Calculated properties

Zr3Co2Cu3 in P-62m, (10-10) face, t_film = 17.0 Å; DFT-r2SCAN; work function: 3.71 eV
YPtPdIn, (110)-oriented film, t ≈ 12 Å, outermost In atoms replaced with Ga; DFT-PBEsol; work function: 3.54 eV